First-principles data

crystal & space group & theory & formation enthalpy [eV atom⁻¹] \\
\hline
BaBiO$_{2}$Cl & No. 63 & revPBE & -1.97 \\